Simulation summary

r²SCAN predicts that Sr₂AlRhO₆ (space group Fm3̄m, #225) has a mean atomic volume of 11 Å3/atom.